Simulation summary

r2SCAN meta-GGA run on FeAl2Si2 in C2/m finished: average net Bader charge per Fe atom = -2.27 e, average net Bader charge per Al atom = 1.85 e, average net Bader charge per Si atom = -0.71 e
r2SCAN meta-GGA run on Hf2Ni2AlBi in I-42d finished: polaron mass for holes = 1.0 m0
r2SCAN + SOC run on rhombohedral HgIn4As4Se in R3m, hole-type charge carriers (remark: The undoped crystal's own electrons and holes change the coefficient by 10 μV/K or more up to 10¹⁹ per cm³ at 300 K, up to 10¹⁹ at 600 K and up to 10²⁰ at 900 K, and the second set's often at heavier doping and lower temperature too. Those values, of which some even have their sign reversed, hang on the gap, and on giving electrons and holes the same relaxation time. r2SCAN can close a real gap) finished: Seebeck coefficient α for a doping density of 1e+19/cm³ at 900 K = 6 μV/K
r2SCAN meta-GGA run on orthorhombic ZrTi5 in Cmmm finished: electron count per formula unit in the interstitial region = 0.33
rVV10 run on bcc elemental lithium finished: stiffness matrix element C33 = 15.4 GPa
r2SCAN meta-GGA run on tetragonal Zr2Ir2In in P4/mbm, Mössbauer signal from 193Ir nuclei finished: electric quadrupole splitting at the iridium nucleus = 2.08 mm/s, principal EFG component V_zz at the Ir site = 12.5 ×10²¹ V/m², η of the EFG at Ir = 0.72
HSE06 + SOC run on orthorhombic LiB6C in Amm2, hole-type charge carriers finished: Seebeck coefficient α for a doping density of 1e+18/cm³ at room temperature = 396 μV/K, Seebeck coefficient α for a doping density of 1e+19/cm³ at room temperature = 207 μV/K, Seebeck coefficient α for a doping density of 1e+20/cm³ at room temperature = 70 μV/K, Seebeck coefficient α for a doping density of 1e+21/cm³ at room temperature = 66 μV/K
r2SCAN meta-GGA run on hexagonal LaAuCd in P-62m finished: η of the EFG at La = 0.33
HSE06 + SOC run on 3R-CaSi2 in R-3m finished: intrinsic a-axis thermopower at room temperature = -51 μV/K, intrinsic a-axis thermopower at 600 K = -89 μV/K, intrinsic a-axis thermopower at 900 K = -109 μV/K, Seebeck coefficient S_c of the undoped material at room temperature = -7 μV/K, Seebeck coefficient S_c of the undoped material at 600 K = -10 μV/K, Seebeck coefficient S_c of the undoped material at 900 K = -8 μV/K
DD-RSH-CAM run on Ca2BiF in P21/c, O on F's site (remark: further charges may be stable) finished: (0/-1) acceptor level above the valence band = 0.07 eV, (0/-1) acceptor level below the conduction band = 1.68 eV
r2SCAN+rVV10 run on rhombohedral Cs8AuI4Cl3 in R-3m, Mössbauer signal from 197Au nuclei finished: electric quadrupole splitting at the gold nucleus = -0.22 mm/s, principal EFG component V_zz at the Au site = -2.06 ×10²¹ V/m², η of the EFG at Au = 0.00
r2SCAN meta-GGA run on monoclinic La4NiGa in P21/m finished: magnitude of the Ga quadrupole coupling constant = 16.8 MHz, max. NQR freq. (Ga) = 8.77 MHz
r2SCAN meta-GGA run on monoclinic TiPd6Au2 in C2/m finished: magnitude of the Au quadrupole coupling constant = 135 MHz, max. NQR freq. (Au) = 67.3 MHz
r2SCAN+rVV10 with HSE06 band edges run on Amm2 KNbO3(100)/Cmc21 SrBi2Ta2O9(100) heterointerface finished: valence-band edge of KNbO3 above that of SrBi2Ta2O9 = 0.28 eV, conduction-band edge of KNbO3 above that of SrBi2Ta2O9 = -0.17 eV
r2SCAN meta-GGA run on tetragonal Sc3Ir2In in P4/mmm finished: principal EFG component V_zz at the Ir site = 11.1 ×10²¹ V/m², η of the EFG at Ir = 0.00, magnitude of the Ir quadrupole coupling constant = 219 MHz, max. NQR freq. (Ir) = 109 MHz
r2SCAN with HSE06 band edges run on GaAl4P5 in Imm2, Gd on Ga's site, in the growth that favours it most finished: defect formation enthalpy with the Fermi energy at midgap = 2.31 eV
r2SCAN + SOC run on tetragonal MnPd5P in P4/mmm finished: magnetic anisotropy ΔE = -0.061 meV per magnetic atom
r2SCAN meta-GGA run on AlGaN2(000-1) covered by ErGa3 finished: interfacial energy per unit area (γ_int) = 1.03 J/m²
r2SCAN with HSE06 band edges run on β-AgVO3 in Cm, Cl on O's site, site 2a at 0.43 0 0.85, in equilibrium with the phases into which the crystal would decompose (remark: further charges may be stable) finished: formation energy E_f of the defect with charge +1 for a Fermi level at the top of the valence band = -0.32 eV
r2SCAN shifted to the HSE06 gap run on SrCa2F7 in C2/m finished: Abbe number (ν_d) = 2.8
r2SCAN+rVV10 with HSE06 band edges run on monoclinic La4N2Se3 in C2/c, fluorine at the selenium position (FSe), at (0, 0.4, 0.25), Wyckoff 4e, for the growth condition that minimizes the defect's E_f (remark: further charges may be stable) finished: formation energy E_f of the defect with charge +1 for a Fermi level at the top of the valence band = -1.57 eV, formation energy E_f of the defect with charge 0 for a Fermi level at the top of the valence band = 0.78 eV
r2SCAN+rVV10 run on P-4m2 CdZnTe2(100) [zincblende (110)] on a Fd-3m C(110) substrate finished: work of separation (WoS) = 1.23 J/m², interface dipole = -1.11 eV
r2SCAN meta-GGA run on rhombohedral NbVC2 in R-3m finished: mean V spin magnetic moment including the spin polarization it induces = 0.35 μ_B
r2SCAN+rVV10 run on orthorhombic SrYAuTe3 in Pnma, Mössbauer signal from 197Au nuclei finished: electric quadrupole splitting at the gold nucleus = -0.78 mm/s, principal EFG component V_zz at the Au site = -7.24 ×10²¹ V/m², η of the EFG at Au = 0.25
HSE06 + SOC run on trigonal ZnS (zinc monosulfide) in P3m1, mobile electrons finished: Seebeck coefficient α for a doping density of 1e+18/cm³ at room temperature = -290 μV/K, Seebeck coefficient α for a doping density of 1e+19/cm³ at room temperature = -118 μV/K, Seebeck coefficient α for a doping density of 1e+20/cm³ at room temperature = -30 μV/K
r2SCAN meta-GGA run on AgBi2IrO6 in R3 finished: principal EFG component V_zz at the Ir site = 5.32 ×10²¹ V/m², η of the EFG at Ir = 0.00, magnitude of the Ir quadrupole coupling constant = 105 MHz, max. NQR freq. (Ir) = 52.4 MHz
r2SCAN meta-GGA run on orthorhombic ScAg2Au in Pmmn, Mössbauer signal from 197Au nuclei finished: electric quadrupole splitting at the gold nucleus = -1.49 mm/s, principal EFG component V_zz at the Au site = -13.9 ×10²¹ V/m², η of the EFG at Au = 0.28
r2SCAN meta-GGA run on tetragonal PaIrPd2 in P4/mmm finished: principal EFG component V_zz at the Ir site = -21.1 ×10²¹ V/m², η of the EFG at Ir = 0.00, magnitude of the Ir quadrupole coupling constant = 416 MHz, max. NQR freq. (Ir) = 208 MHz
r2SCAN meta-GGA run on monoclinic Co3Ni2Ir2 in C2/m finished: principal EFG component V_zz at the Ir site = -4.32 ×10²¹ V/m², η of the EFG at Ir = 0.04
r2SCAN meta-GGA run on tetragonal VRhIrGa in I-4m2 finished: Weiss temperature = 20 K
r2SCAN meta-GGA run on rhombohedral Pt2AlSn4 in R-3m finished: principal EFG component V_zz at the Pt site = -0.66 ×10²¹ V/m², η of the EFG at Pt = 0.00
r2SCAN meta-GGA run on monoclinic ZnZrNb2O8 in P2 finished: √⟨u²⟩ per Cartesian component for Zn at 298 K = 0.089 Å, √⟨u²⟩ per Cartesian component for Zr at 298 K = 0.072 Å, √⟨u²⟩ per Cartesian component for Nb at 298 K = 0.065 Å, √⟨u²⟩ per Cartesian component for O at 298 K = 0.081 Å